Calculated properties

Q: What does HSE06 ΔSCF on r²SCAN+rVV10 geometries give for a surface Hf atom (bonded to 6 O, and to F of the adsorbate; 3.3 Å below the adsorbate-free surface's top heavy atom) beside intact adsorbed BF3 on amorphous HfO2 surface with OH at an areal density of 6.7 nm⁻² (coverage 0.84 × 10¹⁴ cm⁻²) (remark: its lab check passed, but had no case like this; one small patch, and a learned potential made the glass; a bond of the surface opens; less sure for a transition metal in a compound)?
A: The Hf 4f7/2 binding energy shift relative to the substrate peak is 0.44 eV.